Computed values

- an O vacancy near the interface of amorphous SiO2 on amorphous InGaZnO4, 0.8 Å into the amorphous InGaZnO4 from interface 1, at a site bonded to 1 Ga + 1 In + 1 Si: TASK (remark: one site in one model; shallow levels aren't counted; a lower structure may be missing) stable charge state at the a-InGaZnO4 VBM 2 e, stable charge state with the Fermi level at the conduction band minimum of a-InGaZnO4 0.00 e
- O-vacancy defect with NH added, near the a-Al2O3/a-InGaZnO4 heterointerface, within non-crystalline InGaZnO4, 0.2 Å from interface no. 1: hybrid DFT (HSE06) (remark: one site in one model; shallow levels aren't counted; the passivant doesn't stay bonded at the defect; includes a wider rearrangement of the stack) stable charge state at the a-InGaZnO4 VBM 4 e, stable charge state with the Fermi level at the conduction band minimum of a-InGaZnO4 0.00 e